{"compound": "hexagonal Ge1 Hf1 Ru1", "space_group": "P-62m", "method": "r2SCAN", "energy of formation [eV/atom]": -0.79}